First-principles data

PBEsol predicts that a neutral Si-site vacancy in orthorhombic HfMoSi (Pnma, no. 62) (24-atom supercell, referenced to the pure elements) has a defect formation enthalpy ΔH_f of 4.1 eV.

rev-vdW-DF2 predicts that neutral antisite Rh on the Al sublattice (8-fold site) in tetragonal RhAl3 (P4_2/mnm, no. 136) (Rh-rich case, periodic cell with 32 atoms) (remark: doubtful: it includes the strain energy of another functional's geometry) has a defect formation enthalpy ΔH_f of -1.1 eV.

MACE-MPA-0 (machine-learned potential) gives neutral interstitial In in tetragonal Pd8In2Bi (P4/mmm, no. 123) (33-atom supercell, referenced to the pure elements) a defect formation enthalpy ΔH_f of -0.1 eV.

r²SCAN+rVV10 gives neutral antisite Au on the Ga sublattice (site 2 of 2) in tetragonal Sc4AuGa3 (P4/mmm, no. 123) (32-atom supercell, referenced to the pure elements) (remark: doubtful) a defect formation enthalpy ΔH_f of -0.6 eV.

HSE06 gives a neutral La-on-Cu antisite (4-fold site) in La2AgCu3Al4 (P-4m2) (30-atom cell, from the pure elements) (remark: doubtful: it includes the strain energy of another functional's geometry) a defect formation enthalpy ΔH_f of 1.2 eV.

r²SCAN+SOC gives a neutral Mo-site vacancy (next to 8 Mo) in tetragonal TiTa2Mo5 (I4/mmm, no. 139) (32-atom supercell, referenced to the pure elements) (remark: doubtful: it includes the strain energy of another functional's geometry) a defect formation enthalpy ΔH_f of 4.6 eV.

PBEsol predicts that a neutral Sn-site vacancy (site 1 of 4) in monoclinic Sn4GeSi9 (Cm, no. 8) (42-atom supercell, referenced to the pure elements) (remark: doubtful: it relaxed to a cell whose proportions differ from the given one's by over 8%) has a defect formation enthalpy ΔH_f of -0.5 eV.

r2SCAN predicts that neutral C in an interstitial position in hexagonal Fe3GaSi2 (P6/mmm, no. 191) (36-atom supercell, referenced to the pure elements) has a defect formation enthalpy ΔH_f of 2.6 eV.